r2SCAN gives HfTiN2O (space group I4mm, no. 107) a B_0 of 173 GPa.

PET-OMat-S (machine-learned potential) predicts that Ca2RuNiGe2 (space group P-4m2, no. 115) has a B_0 of 61 GPa.

optB88-vdW predicts that Li2CdGeBr6 (space group R3) has a B_0 of 28 GPa.

SevenNet-l3i5+D3(BJ) (machine-learned potential) gives AgZn2AlS4 (space group I-42m, no. 121) a B_0 of 76 GPa.

PET-OMat-S (machine-learned potential) predicts that ZnSnSbBi (space group R3m, no. 160) has a B_0 of 36 GPa.

MACE-MPA-0 (machine-learned potential) predicts that WMoRuNi (space group Pmm2, no. 25) has a B_0 of 267 GPa.

PBEsol predicts that Ti2Cu2Si2AsP (space group P4mm, no. 99) has a B_0 of 144 GPa.

PBEsol gives TiIr (space group Cmmm, no. 65) a B_0 of 246 GPa.